Computed values

PdS2/MoSSe bilayer / HSE06 with r2SCAN's spin-orbit shift / calculated band gap Eg of MoSSe: 1.94 eV / calculated band gap Eg of PdS2: 2.21 eV
Bi2Te3/SnSe bilayer / HSE06 with r2SCAN's spin-orbit shift (remark: unreliable, as it has next to no gap) / calculated band gap Eg of SnSe: 1.51 eV
Mo0.75W0.25Te2 on PtSe2 / HSE06 with r2SCAN's spin-orbit shift / calculated band gap Eg of PtSe2: 1.74 eV / calculated band gap Eg of Mo0.75W0.25Te2: 1.33 eV
LaOI/WTeSe bilayer / HSE06 with r2SCAN's spin-orbit shift / calculated band gap Eg of WTeSe: 1.49 eV / calculated band gap Eg of LaOI: 4.50 eV
PtO2/In2Se3-oct bilayer / HSE06 with r2SCAN's spin-orbit shift / calculated band gap Eg of In2Se3-oct: 1.50 eV / calculated band gap Eg of PtO2: 3.43 eV
PtO2/phosphorene bilayer / HSE06 with r2SCAN's spin-orbit shift / calculated band gap Eg of phosphorene: 1.55 eV / calculated band gap Eg of PtO2: 3.43 eV
YOBr/WSe2 bilayer / HSE06 with r2SCAN's spin-orbit shift / calculated band gap Eg of WSe2: 1.72 eV / calculated band gap Eg of YOBr: 5.89 eV
WTe2 on PtTeS / HSE06 with r2SCAN's spin-orbit shift (remark: unreliable, as it has next to no gap) / calculated band gap Eg of PtTeS: 1.23 eV / calculated band gap Eg of WTe2: 1.14 eV
Mo0.5W0.5Te2 on PtSe2 / HSE06 with r2SCAN's spin-orbit shift / calculated band gap Eg of PtSe2: 1.74 eV / calculated band gap Eg of Mo0.5W0.5Te2: 1.29 eV
ZrSe3 on MoO3 / HSE06 with r2SCAN's spin-orbit shift (remark: unreliable, as it has next to no gap) / calculated band gap Eg of MoO3: 3.04 eV / calculated band gap Eg of ZrSe3: 1.22 eV
Sb2Te2Se/PtTeS bilayer / HSE06 with r2SCAN's spin-orbit shift (remark: unreliable, as it has next to no gap) / calculated band gap Eg of PtTeS: 1.23 eV / calculated band gap Eg of Sb2Te2Se: 0.762 eV
MoTeSe on HfS2 / HSE06 with r2SCAN's spin-orbit shift / calculated band gap Eg of HfS2: 2.01 eV / calculated band gap Eg of MoTeSe: 1.59 eV